Simulation summary

compound & space group & method & result \\
\hline
orthorhombic Al$_{2}$ZnSi$_{2}$ & Pmma, #51 & DFT (r2SCAN) & cell volume per atom 17.4 Å^3/atom \\
LaHf3As4 & P-3m1 & r2SCAN+rVV10 & enthalpy of formation -1.25 eV atom⁻¹ \\